Calculated properties

Task: estimate the PET-OMat-S (machine-learned potential) result for Ca2Ni3CuSi2 (11-20) (space group P3m1) (6.0 Å thick film).
Answer: surface energy per unit area 1.29 J/m²

Q: What does r²SCAN give for a neutral silicon vacancy in RuCo3Si4 (space group P4/mmm) (32-atom supercell)?
A: The density of states within about 0.4 eV of the Fermi energy is 0.325 states/eV per atom, the spin polarization near EF is 21.10 %, the total spin moment per cell is 8.13 μ_B and the highest spin moment of any atom is 0.895 μ_B.

Task: estimate the r²SCAN result for a neutral nitrogen vacancy (next to 2 Al and 2 In) in InAl4N5 (space group Imm2) (50-atom supercell).
Answer: average outward displacement of the defect's nearest neighbors -0.038 Å and maximum change in position of a host atom 0.203 Å

Task: estimate the r²SCAN result for NbNiAs (001) (space group Pnma) (3.6 Å thick film).
Answer: surface energy per unit area 1.72 J/m²

Task: estimate the PET-OMat-S (machine-learned potential) result for the (010) surface of Hf2NbVN4 (space group Cm) (4.7 Å film).
Answer: surface energy per unit area 2.37 J/m²

Task: estimate the r²SCAN+rVV10 result for MgCdPt4Ga2 (space group Cmmm).
Answer: density of states within about 0.4 eV of the Fermi energy 0.255 states/eV per atom

Task: estimate the HSE result for Al substituting for Fe in FeAuZn (space group P4/nmm) (1 in 8).
Answer: substitutional energy -0.36 eV

Task: estimate the r²SCAN result for Fe6InGaB (space group P-6).
Answer: heat of formation -0.02 eV atom⁻¹

Task: estimate the rev-vdW-DF2 result for gold replacing silver in SrAgO2 (space group P4/mmm) (1 in every 8 substituted).
Answer: density of states within about 0.4 eV of the Fermi energy 0.153 states/eV per atom

Q: What does GGA-PBEsol give for tantalum replacing zirconium (12-fold site) in Zr3Cu4Si4 (space group C2/m) (1 in every 9 substituted)?
A: The density of states within about 0.4 eV of the Fermi energy is 0.434 states/eV per atom.

Task: estimate the GGA-PBEsol result for Zr substituting for Hf in HfGe2 (space group C2/c) (1 in 10).
Answer: substitutional energy -0.42 eV

Q: What does r²SCAN give for Ag3In (space group I4/mmm)?
A: The theoretical electronic band gap is 0.00 eV.

Task: estimate the r²SCAN+rVV10 result for NiPS (110) (space group Pca2_1) (7.7 Å thick film).
Answer: density of states within about 0.2 eV of the Fermi energy 0.420 states/eV per atom

Task: estimate the r²SCAN+SOC result for a neutral Rh vacancy in Mg2HfZrRh4 (space group P4/mmm) (32-atom cell, from the pure elements) (remark: doubtful: it includes the strain energy of another functional's geometry).
Answer: formation energy E_f 2.67 eV

Q: What does GGA-PBEsol give for Sc4Ru3Ga (10-10) (space group R-3m) (6.5 Å thick film)?
A: The surface energy per unit area is 2.07 J/m².

Q: What does HSE give for a (001) film of Ag4Cu (approximately 9 Å thick, {111} in cubic notation, with gold replacing the outermost silver)?
A: The density of states within about 0.2 eV of the Fermi energy is 0.243 states/eV per atom.